DFT results

UB₂C (Pmma), (001) slab, slab thickness = 12.2 Å by HSE06 (remark: doubtful: it includes the strain energy of another functional's geometry) => surface energy γ 3.3 J m-2
In4GaPAs4 (Cm), (010) surface, 8.4 Å film by MACE-MPA-0 (machine-learned potential) => surface energy γ 0.5 J m-2
V₅Mo₃ (P4/mmm), (110) slab, slab thickness = 6.4 Å by r2SCAN => surface energy γ 2.8 J m-2
YCo₄Sn₆ (I-42m), (001) slab, slab thickness = 9.3 Å by OFR2 (remark: doubtful: it includes the strain energy of another functional's geometry) => surface energy γ 1.1 J m-2
ZnO (Pnma), (100) surface, 19.8 Å film by PBEsol => surface energy γ 0.8 J m-2
AgCu₃ (P4/mmm), (110) slab, slab thickness = 9.5 Å by PBEsol => surface energy γ 1.5 J m-2
InP (P4₂/mnm), (100) slab, slab thickness = 17.9 Å by Vashishta (force field) => surface energy γ 0.3 J m-2 [expt.: InP (F-43m): surface energy 0.86 J/m² (single crystal, (110) face, indentation bend fracture)]
Y₂RuNi (P4/mmm), (110) slab, slab thickness = 7.1 Å by HSE06 (remark: doubtful: it includes the strain energy of another functional's geometry) => surface energy γ 1.6 J m-2
Ag₄In (R-3m), (0001) slab, slab thickness = 11.7 Å by PET-OMat-S (machine-learned potential) => surface energy γ 0.7 J m-2
HfWO₄ (I4₁md), (110) slab, slab thickness = 9.6 Å by WC (remark: doubtful: it includes the strain energy of another functional's geometry) => surface energy γ 1.4 J m-2
NaIO3 (Pnma), (100) surface, 6.4 Å film by HSEsol (remark: doubtful: it includes the strain energy of another functional's geometry) => surface energy γ 0.3 J m-2
CsAuS (Cmcm), (010) slab, slab thickness = 8.4 Å by TM => surface energy γ 0.3 J m-2
MgScCu2Ga2 (P-3m1), (11-20) surface, 8.5 Å film by HISS+SOC (remark: doubtful: it includes the strain energy of another functional's geometry) => surface energy γ 1.5 J m-2
MnIr₃Al₂ (P-3m1), (10-10) slab, slab thickness = 11.0 Å by MACE-MPA-0 (machine-learned potential) => surface energy γ 2.3 J m-2
AuAg (Pmma), (001) surface, 10.0 Å film by r2SCAN => surface energy γ 0.9 J m-2
ScHfIr2 (P4/mmm), (110) surface, 6.6 Å film by TM (remark: doubtful: it includes the strain energy of another functional's geometry) => surface energy γ 2.3 J m-2
CdGaAsS (R3m), (11-20) slab, slab thickness = 4.0 Å by PBEsol => surface energy γ 0.4 J m-2
CrIr (P-6m2), (11-20) slab, slab thickness = 9.3 Å by PET-OMat-S (machine-learned potential) => surface energy γ 2.9 J m-2
WPt₄Cu₃ (I4/mmm), (100) slab, slab thickness = 3.9 Å by LDA (remark: doubtful: it includes the strain energy of another functional's geometry) => surface energy γ 2.7 J m-2
Cs2ThH2S4 (P-1), (110) surface, 6.5 Å film by r2SCAN+SOC (remark: doubtful: it includes the strain energy of another functional's geometry) => surface energy γ 0.4 J m-2
Hf₂Co₂Zn (Immm), (010) slab, slab thickness = 10.3 Å by PET-OMat-S (machine-learned potential) => surface energy γ 2.0 J m-2
Sr₄S₃ (R-3m), (10-11) slab, slab thickness = 3.6 Å by r2SCAN+SOC (remark: doubtful: it includes the strain energy of another functional's geometry) => surface energy γ 0.7 J m-2
AgCu₄ (I4/mmm), (110) slab, slab thickness = 3.8 Å by PBEsol => surface energy γ 1.6 J m-2
Hf4Mn (I4/m), (110) surface, 10.9 Å film by PBEsol => surface energy γ 1.7 J m-2